DFT results

abstraction Ru(CH2CHCHCH2)(PhEt)(g) + Br(g) → Ru(cyclo[C(CH<sub>2</sub>CH<sub>2</sub>)CHCHCHCHCH])(CH<sub>2</sub>CHCHCH<sub>2</sub>)(g) + HBr(g), PhEt: ethylbenzene by r²SCAN-D4//ωB97X-D3(BJ) (remark: the same calculation in ωB97M-V missed its lab check on transition metals' reaction enthalpies) → enthalpy of reaction at 298 K 37.0 kJ mol⁻¹
unpassivated clean InAs(110) surface, neutral B atom on In's site, surface supercell of 1.57 nm² by HSE06-D3(BJ)//r²SCAN+rVV10 (remark: r2SCAN+rVV10 missed its lab check) → ΔE<sub>seg</sub>(L6→L1, the top layer), negative for favourable segregation -0.35 eV, E(layer 2) − E(layer 6) -0.30 eV, total-energy difference E<sub>3rd</sub> layer − E<sub>6th</sub> layer -0.10 eV, fourth-layer segregation energy, referenced to the sixth layer, negative if favourable -0.05 eV
γ-InSe (R3m) with N on 6.25% of the Se sites (1.1×10²¹ cm⁻³), bulk layered crystal, periodic array of neutral dopants, site beside 3 In (in its layer's upper half, along z), at the undoped r2SCAN+rVV10 lattice, site symmetry 3m, no spin-orbit coupling by LAK on r²SCAN+rVV10 geometries (remark: not checked against measurements; another form is close in energy, and other methods may prefer it; its carriers are neither clearly free nor bound) → majority-spin energy shift due to doping of the lowest-lying state of the split conduction band bottom -0.288 eV, spectral weight of the lowest-energy component of the split conduction band edge E<sub>c</sub> for majority-spin electrons 78 %, doping-induced shift of the second-lowest majority-spin CBM sublevel 0.493 eV, second-lowest split CB-edge level spectral weight, majority spin 13 %
a-In-Ga-O (cation ratio In:Ga = 1:5), O atom (bonded to 2 In and 1 Ga; 2.90 Å from the defect) at an O vacancy holding two H (charge +2; as one H on metal and a hydroxyl; the missing O was bonded to 1 In and 2 Ga; nearest metals Ga at 1.8 Å, Ga at 1.9 Å, In at 2.5 Å, Ga at 3.2 Å and Ga at 3.6 Å) by r2SCAN (remark: not checked against measurements; a learned potential made the glass; without the cell's charged background, about 0.2 eV higher per unit of positive charge; with the core hole its sign may differ) → initial-state O 1s core-level shift (CLS) from the mean O binding energy in the defect-free film 0.13 eV, change in the atom's initial-state O 1s binding energy on introducing the defect 0.43 eV